When WSe2 grown at 600 °C (anion share 0.5) with As at a doping level of 10^18 cm⁻³ is calculated with VASP (PBEsol), the log₁₀(p/cm⁻³) is 17.78, the acceptor transition level relative to the VBM is 0.0789 eV and the chemical-potential supersaturation is -0.0213 eV.
When Ge:Ga ([Ga] = 10^20.01 cm⁻³) grown at 750 °C is calculated with VASP (PBEsol with hybrid band edges), the log10 of the compensating charge density in cm⁻³ is 12.68.
In experiments on Cu2ZnGeS4 (Pmn21), the density is 4.37 g/cm³ (orthorhombic wurtz-stannite, observed). We ran r2SCAN on wurtzite-stannite Cu2ZnGeS4 (space group Pmn21) and found that its crystal density is 4.41 g/cc, its energy above the lowest-energy combination of other phases is 0 meV atom⁻¹ and its cohesive energy (E_coh) is 3.68 eV atom⁻¹.
When Co3TeO6 (space group R3) is calculated with r2SCAN+U (remark: the magnetic order is undecided), the magnetic moment per atom is 0.00 μB/atom.
We ran mBJ on Ca3SbAs (space group Pnma) and found that its computed minimum direct gap minus fundamental gap with the modified Becke–Johnson potential is 0.00 eV.
When Ba3GeO5 (space group P4/ncc) is calculated with r2SCAN, the magnetic moment per atom is 0.00 μB/atom.
We ran HSE (33% exact exchange) defect energies in mass action on a solid solution of 35 mol% SnS in SnSe, Na-doped at a level of 10^19.9 cm⁻³, after growth at 700 °C with anion share 1 (remark: in holes, at the solubility limit) and found that its log₁₀(doping limit/cm⁻³) is 20.16.
When BaMnCuP2 (space group I-4m2) is calculated with r2SCAN+rVV10, the energy above the lowest-energy combination of other phases is 6 meV atom⁻¹.
Measurements on CeS (Fm-3m) find a density of 5.9 g/cm³ (cubic, 293 K) and a cohesive energy of 288.83 kcal/mol. When NaCl-type CeS is calculated with r2SCAN, the crystal density is 5.84 g/cc, the energy above the lowest-energy combination of other phases is -206 meV atom⁻¹, the cohesive energy (E_coh) is 5.81 eV atom⁻¹ and the N(EF) is 0.85 per eV per atom.
We ran rev-vdW-DF2 on CaTi2O4Cl2 (space group I4/mmm) and found that its ΔHf is -2.83 eV atom⁻¹.
When NdNiSb (space group P4/nmm) (face: (0 0 1)) is calculated with a learned potential, on slabs that it relaxed and DFT didn't, the Wulff-averaged surface energy from slabs optimized by a machine learning interatomic potential without DFT relaxation is 1.07 J/m^2, the Wulff area fraction of the main facet family from slabs relaxed with a machine-learning potential but not with DFT is 36 %, the equilibrium morphology flatness from MLFF-optimised slabs without DFT re-optimisation is 1.42, the elongation of the Wulff polyhedron based on surface slabs relaxed by a machine-learned force field instead of DFT is 1, the sphericity Ψ of the Wulff construction from slabs optimized with a machine-learned interatomic potential and not with DFT is 0.89 and the A({001})/A_total in the Wulff construction (slabs relaxed by MLIP only, not DFT) is 36 %.
When the HO-Si(NH)-S-Si-OH dimer structure (ε = −1%) is calculated with VASP (PBE, initial state), the ΔEB(O 1s) is 0.30 eV, the Si 2p CLS (left atom) is 0.75 eV and the Si 2p core-level shift of the right atom is 0.87 eV.
When Tb2W2Si2C (space group C2/m) is calculated with r2SCAN, the crystal density is 10.14 g/cc, the energy above the lowest-energy combination of other phases is -46 meV atom⁻¹ and the N(EF) is 0.25 per eV per atom.
When AgW2N3 (space group P6_3/mmc) is calculated with the learned potential PET-MAD, at its own relaxed structure and not DFT's, the MLIP-relaxed volume is 11.55 Å3/atom, the MLFF-predicted E_form after MLFF relaxation is -0.284 eV atom⁻¹ and the MLIP energy above competing phases (MLIP-relaxed structures) is 123 meV atom⁻¹.
We ran VASP (PBEsol with hybrid band edges) on MoSe2, doped with 10^15.8 cm⁻³ As, grown at 1100 °C with anion share 0.7 (remark: an upper limit) and found that its log10 of the compensating charge density in cm⁻³ is 12.
When LaNiSb2 (space group P4/nmm) is calculated with r2SCAN, the magnetic moment per atom is 0.00 μB/atom.